Calculated properties

r2SCAN+rVV10 predicts that KIn5Cl6 (C2/m, No. 12) has an average Bader volume per K atom of 20.0 Å³, an average Bader volume per In atom of 29.2 Å³ and an average Bader volume per Cl atom of 31.6 Å³.

r2SCAN meta-GGA gives Ca3Hf3TaN8 (R-3m) an average Bader volume per Ca atom of 11.9 Å³, an average Bader volume per Hf atom of 10.7 Å³, an average Bader volume per Ta atom of 9.8 Å³ and an average Bader volume per N atom of 15.7 Å³.

r2SCAN meta-GGA predicts that Na2PbF6 (P-31m) has an average Bader volume per Na atom of 8.0 Å³, an average Bader volume per Pb atom of 12.9 Å³ and an average Bader volume per F atom of 16.4 Å³.

r2SCAN+U predicts that AgFeF5 (C2/c) has an average Bader volume per Ag atom of 17.3 Å³, an average Bader volume per Fe atom of 7.1 Å³ and an average Bader volume per F atom of 14.6 Å³.

r2SCAN meta-GGA gives Sc3ZrP4 (Cmmm, No. 65) an average Bader volume per Sc atom of 10.5 Å³, an average Bader volume per Zr atom of 13.4 Å³ and an average Bader volume per P atom of 26.1 Å³.

r2SCAN meta-GGA gives Au3Sn2Si (C2/c, No. 15) an average Bader volume per Au atom of 26.2 Å³, an average Bader volume per Sn atom of 22.2 Å³ and an average Bader volume per Si atom of 14.0 Å³.

r2SCAN meta-GGA gives CaIrInSn (Cmc21, No. 36) an average Bader volume per Ca atom of 14.0 Å³, an average Bader volume per Ir atom of 27.1 Å³, an average Bader volume per In atom of 23.1 Å³ and an average Bader volume per Sn atom of 25.0 Å³.

r2SCAN+rVV10 predicts that ordered Mg0.5Hg0.25Zn0.25Se (I-42m, No. 121) has an average Bader volume per Mg atom of 6.8 Å³, an average Bader volume per Hg atom of 26.8 Å³, an average Bader volume per Zn atom of 14.7 Å³ and an average Bader volume per Se atom of 37.7 Å³.

r2SCAN+U predicts that Mn6VO12 (R-3, No. 148) has an average Bader volume per Mn atom of 7.9 Å³, an average Bader volume per V atom of 6.1 Å³ and an average Bader volume per O atom of 11.2 Å³.

r2SCAN meta-GGA predicts that Ba3ScGa2O8 (C2/m) has an average Bader volume per Ba atom of 23.7 Å³, an average Bader volume per Sc atom of 8.3 Å³, an average Bader volume per Ga atom of 8.8 Å³ and an average Bader volume per O atom of 15.0 Å³.

r2SCAN meta-GGA predicts that V4Mo3Cr (P4/mmm, No. 123) has an average Bader volume per V atom of 11.0 Å³, an average Bader volume per Mo atom of 17.8 Å³ and an average Bader volume per Cr atom of 14.3 Å³.

r2SCAN+U gives Cr2(PO4)(P2O7) (C2/c, No. 15) an average Bader volume per Cr atom of 7.3 Å³, an average Bader volume per P atom of 2.8 Å³ and an average Bader volume per O atom of 14.6 Å³.

r2SCAN meta-GGA predicts that ScNi (Cmcm, No. 63) has an average Bader volume per Sc atom of 11.6 Å³ and an average Bader volume per Ni atom of 21.1 Å³.

r2SCAN+rVV10 predicts that YZrTe3 (C2/m) has an average Bader volume per Y atom of 16.2 Å³, an average Bader volume per Zr atom of 15.8 Å³ and an average Bader volume per Te atom of 40.8 Å³.

r2SCAN+rVV10 predicts that C16H48Si8 (P-1) has an average Bader volume per Si atom of 13.5 Å³, an average Bader volume per C atom of 14.4 Å³ and an average Bader volume per H atom of 7.4 Å³.

r2SCAN meta-GGA predicts that LaMgZn2Ga2 (P-3m1, No. 164) has an average Bader volume per La atom of 23.7 Å³, an average Bader volume per Mg atom of 6.4 Å³, an average Bader volume per Zn atom of 20.7 Å³ and an average Bader volume per Ga atom of 24.0 Å³.

r2SCAN+rVV10 gives Rb2AgPbCl6 (P21/c, No. 14) an average Bader volume per Rb atom of 29.1 Å³, an average Bader volume per Ag atom of 16.9 Å³, an average Bader volume per Pb atom of 20.7 Å³ and an average Bader volume per Cl atom of 32.2 Å³.

r2SCAN meta-GGA gives Cs3SbF8 (P63mc, No. 186) an average Bader volume per Cs atom of 35.1 Å³, an average Bader volume per Sb atom of 8.4 Å³ and an average Bader volume per F atom of 16.0 Å³.

r2SCAN meta-GGA predicts that Cm5Tc2O12 (C2/m) has an average Bader volume of Cm of 17.3 Å³, an average Bader volume per Tc atom of 10.0 Å³ and an average Bader volume per O atom of 13.4 Å³.

r2SCAN+rVV10 gives C5H5BBrF4N (C2/c, No. 15) an average Bader volume per C atom of 10.2 Å³, an average Bader volume per H atom of 5.2 Å³, an average Bader volume per B atom of 1.0 Å³, an average Bader volume per N atom of 12.3 Å³, an average Bader volume per Br atom of 35.3 Å³ and an average Bader volume per F atom of 15.7 Å³.

r2SCAN+rVV10 gives ordered Mg0.5Cd0.5Te (P-4m2, No. 115) an average Bader volume per Mg atom of 7.6 Å³, an average Bader volume per Cd atom of 24.5 Å³ and an average Bader volume per Te atom of 51.9 Å³.

r2SCAN meta-GGA predicts that Rb2BaP2O7 (R32) has an average Bader volume per Rb atom of 27.1 Å³, an average Bader volume per Ba atom of 26.4 Å³, an average Bader volume per P atom of 2.9 Å³ and an average Bader volume per O atom of 18.6 Å³.

r2SCAN meta-GGA gives Na3VO3Se (R3c, No. 161) an average Bader volume per Na atom of 9.2 Å³, an average Bader volume per V atom of 8.2 Å³, an average Bader volume per O atom of 18.6 Å³ and an average Bader volume per Se atom of 41.3 Å³.

r2SCAN meta-GGA predicts that SrCo4Si6 (I-42m, No. 121) has an average Bader volume per Sr atom of 14.9 Å³, an average Bader volume per Co atom of 12.9 Å³ and an average Bader volume per Si atom of 14.6 Å³.

r2SCAN meta-GGA predicts that SrRh4In2Ge4 (I-42m, No. 121) has an average Bader volume per Sr atom of 18.2 Å³, an average Bader volume per Rh atom of 19.4 Å³, an average Bader volume per In atom of 20.2 Å³ and an average Bader volume per Ge atom of 18.2 Å³.

r2SCAN meta-GGA gives ZnGa2Se2S2 (P1, No. 1) an average Bader volume per Zn atom of 14.0 Å³, an average Bader volume per Ga atom of 13.5 Å³, an average Bader volume per Se atom of 30.7 Å³ and an average Bader volume per S atom of 27.9 Å³.

r2SCAN+rVV10 predicts that CsLiPtCl6 (P312) has an average Bader volume per Cs atom of 38.5 Å³, an average Bader volume per Li atom of 3.5 Å³, an average Bader volume per Pt atom of 14.2 Å³ and an average Bader volume per Cl atom of 30.1 Å³.

r2SCAN meta-GGA gives Ba2PdZn6Ga (R-3m) an average Bader volume per Ba atom of 29.1 Å³, an average Bader volume per Pd atom of 23.5 Å³, an average Bader volume per Zn atom of 19.4 Å³ and an average Bader volume per Ga atom of 25.0 Å³.

r2SCAN meta-GGA gives BaPt2Si (Pnma, No. 62) an average Bader volume per Ba atom of 25.3 Å³, an average Bader volume per Pt atom of 27.5 Å³ and an average Bader volume per Si atom of 10.1 Å³.

r2SCAN meta-GGA gives La3Y13O24 (P1, No. 1) an average Bader volume per La atom of 19.3 Å³, an average Bader volume per Y atom of 13.1 Å³ and an average Bader volume per O atom of 16.4 Å³.

r2SCAN+rVV10 gives BaCa2ZnSe4 (Cmcm, No. 63) an average Bader volume per Ba atom of 27.6 Å³, an average Bader volume per Ca atom of 13.8 Å³, an average Bader volume per Zn atom of 13.9 Å³ and an average Bader volume per Se atom of 36.6 Å³.

r2SCAN meta-GGA gives La8ScMg2 (C2/m, No. 12) an average Bader volume per La atom of 35.7 Å³, an average Bader volume per Sc atom of 26.6 Å³ and an average Bader volume per Mg atom of 30.3 Å³.